The (11-20) surface of Ga4PAs3 [R3m] (6.0 Å film) was studied in SevenNet-l3i5 (machine-learned potential), where its surface energy equals 0.62 J/m2.
Within PET-OMAD-S (machine-learned potential), the (111) surface of K [Im-3m] (16.8 Å film) is found to have a surface energy of 0.11 J/m2. When K (bcc, Im-3m) is measured, the mean surface energy is 0.149 J/m².
A (100) slab of ordered Sn$_{0.6}$Ge$_{0.4}$ [P4/mbm] (4.0 Å film) was studied in PET-MAD-S 1.6 (machine-learned potential), where its surface energy equals 0.33 J/m2.
A (010) slab of Sr2PbO4-type Cd$_{2}$SnO$_{4}$ (10.0 Å film) was studied in DFT (PBE) (remark: doubtful: it includes the strain energy of another functional's geometry), where its surface energy equals 0.85 J/m2.
Within DFT (PBE), a (100) slab of matlockite-type SrFCl [P4/nmm] (10.4 Å film) is found to have a surface energy of 0.44 J/m2.
Within EAM (force field), a (10$\bar{1}$0) slab of Mg$_{5}$Pb [P$\bar{6}$2m] (9.6 Å film) is found to have a surface energy of 0.45 J/m2.
Within r2SCAN meta-GGA, a (0001) slab of MoPb$_{2}$ [P6$_{2}$22] (5.0 Å film) is found to have a surface energy of 0.09 J/m2.
Within PET-MAD-S 1.6+D3(BJ) (machine-learned potential), the (110) surface of zinc-blende InP [F-43m] (12.4 Å film) is found to have a surface energy of 0.86 J/m2. Experimentally, it has a surface energy of 0.86 J/m² (single crystal, (110) face, indentation bend fracture).
Within PET-OMat-S (machine-learned potential), a (0001) slab of Rh$_{3}$Si$_{2}$ [P$\bar{3}$m1] (15.1 Å film) is found to have a surface energy of 1.66 J/m2.
Within DFT-LDA, the (11-20) surface of KScO2 [R-3m] (4.8 Å film) is found to have a surface energy of 1.47 J/m2.
Within DFT (PBEsol), a (100) slab of Ti$_{2}$CoAuGe$_{2}$ [Pmn2$_{1}$] (3.8 Å film) is found to have a surface energy of 1.64 J/m2.
The (100) surface of WP2 [C2/m] (14.9 Å film) was studied in rev-vdW-DF2 (remark: doubtful: it includes the strain energy of another functional's geometry), where its surface energy equals 1.84 J/m2.